MgO [Fm-3m], Cu on Mg's site, charge 0, spin 1/2, about D4h symmetry; DD-PBE0 on HSE06 geometries; net spin on all the Cu atoms: 0.81 electrons; net spin on all the Mg atoms: 0.00 electrons; net spin on all the O atoms: 0.19 electrons